* RuNiAl2 [#123]: MACE-MPA-0 (machine-learned potential) E_form -0.70 eV atom⁻¹
* ordered Al0.5Ga1.5BP3 [#6]: SevenNet-0+D3(BJ) (machine-learned potential) E_form -0.28 eV atom⁻¹
* CrB-type YGe: SevenNet-l3i5 (machine-learned potential) E_form -0.91 eV atom⁻¹
* Sr4AlGa3Si4H4 [P3m1]: DFT (PBEsol) E_form -0.47 eV atom⁻¹
* Cs2LiGaH6 [#164]: DFT (PBE) E_form -0.17 eV atom⁻¹
* Ti2SnO6 [#21]: SevenNet-0 (machine-learned potential) E_form -2.49 eV atom⁻¹
* ordered WS1.5Se0.5 [#6]: PET-OMat-S+D3(BJ) (machine-learned potential) E_form -0.85 eV atom⁻¹
* Sn4Hf3GeN8 [Pm]: PET-OMat-S (machine-learned potential) E_form -0.58 eV atom⁻¹
* Sr2TiNbO6 [#87]: DFT (PBE) E_form -3.02 eV atom⁻¹
* CdHgSeTe [P3m1]: DFT-LDA (remark: doubtful: it includes the strain energy of another functional's geometry) E_form -0.27 eV atom⁻¹
* LiCaHSiO4 [#4]: MACE-MPA-0+D3(BJ) (machine-learned potential) E_form -2.70 eV atom⁻¹
* SrPtAs [#194]: PET-OMAD-S (machine-learned potential) E_form -0.98 eV atom⁻¹
* TaNbWP3 [#38]: r2SCAN meta-GGA E_form -0.85 eV atom⁻¹
* ordered HfSnS1.5Se2.5 [#8]: r²SCAN+D3(BJ) E_form -1.08 eV atom⁻¹
* GaAlAsSb [P3m1]: DFT (PBE) (remark: doubtful: it includes the strain energy of another functional's geometry) E_form -0.24 eV atom⁻¹
* ordered MoS1.25Se0.25Te0.5 [#8]: rev-vdW-DF2 E_form -0.78 eV atom⁻¹